Calculated properties

| Crystal | Space group | Case | Theory | Remark | Result |
|---|---|---|---|---|---|
| Ga₄CO₄ | I4̄ | - | DFT-PBEsol | - | C33 151.0 GPa; C44 81.29 GPa; Hill-averaged Poisson ratio 0.293; longitudinal sound velocity vl (polycrystalline) 5.860 km s⁻¹; vt (polycrystal) 3.172 km s⁻¹; ΘD (elastic) 448.6 K |
| CaIrGe₂ | R3̄m | - | DFT-r2SCAN | - | mean atomic volume 19.6 A^3/atom |
| InGa₃As₃N | Pm | - | DFT-PBEsol | - | formation energy -0.21 eV/atom |
| Ca₃Zn₂Ga | P4/mmm | +1% equibiaxial strain in (100), other strain components zero | r2SCAN+SOC | - | electronic density of states near the Fermi level (within about 0.2 eV) 0.496 states/eV per atom; E_strained − E_unstrained 1.270 meV atom⁻¹; mean biaxial stress (tension positive) 0.870 GPa |
| ScWN₃ | Pm | - | PET-MAD-S 1.6 (machine-learned potential) | - | mean atomic volume 13.8 A^3/atom |
| γ′-TaCo₃ | - | +1.5% equibiaxial strain in (001), other strain components zero | DFT-r2SCAN | - | theoretical VBM–CBM gap 0.00 eV |
| KSnP | P3m1 | - | DFT-PBEsol | - | C13 14.90 GPa; C33 46.23 GPa; C44 13.17 GPa; Hill-averaged Poisson ratio 0.259; longitudinal sound velocity vl (polycrystalline) 3.883 km s⁻¹; vt (polycrystal) 2.213 km s⁻¹ |
| NbCo₂B₄ | Immm | - | PET-OMat-S (machine-learned potential) | - | formation energy -0.50 eV/atom |
| MoWO₄Cl₄ | Pm | - | r2SCAN+rVV10 | - | theoretical VBM–CBM gap 2.45 eV |
| Mg2LaZn2 | I4/mmm | -3% biaxial strain in the (110) plane | DFT-r2SCAN | - | lattice strain Δd/d0 of the (110) planes 2.476 % |
| BaCaMg₂In₂ | P3̄m1 | - | PET-OMat-S (machine-learned potential) | without LO-TO splitting | highest optical phonon frequency at Γ 227 cm⁻¹ |
| MgAgAl4 | C2/m | +2.4% biaxial strain in the (001) plane, other dimensions held | DFT-PBEsol | - | electronic density of states near the Fermi level (within about 0.2 eV) 0.383 states/eV per atom; E_strained − E_unstrained 10.02 meV atom⁻¹; mean biaxial stress (tension positive) 3.611 GPa |
| AgCuSb2 | Amm2 | - | DFT-r2SCAN | - | theoretical density 7.300 g/cm^3; mean distance to the closest neighbouring atom 2.703 angstrom; a 4.659 angstrom; b 4.771 angstrom; lattice constant c 8.493 angstrom; average distance from the Ag site to its 7 nearest neighbors 2.767 angstrom |
| BaCaZnAg | Amm2 | - | DFT-PBEsol | - | Hill-averaged Poisson ratio 0.319; longitudinal sound velocity vl (polycrystalline) 2.929 km s⁻¹; vt (polycrystal) 1.511 km s⁻¹; ΘD (elastic) 162.1 K |
| YNaSe₂ | P3̄m1 | - | PET-OMat-S+D3(BJ) (machine-learned potential) | - | formation energy -1.72 eV/atom |
| LaAu₂ZnGa | I4̄m2 | - | vdW-DF-cx | doubtful: it relaxed to a cell whose proportions differ from the given one's by over 8% | formation energy -0.59 eV/atom |